Compound & Symmetry & System & Functional & Volume [Å³/atom] \\
\hline
MgCN2 & R-3m & -0.8% uniaxial strain along [11-20] & GGA-PBEsol & 10.8 \\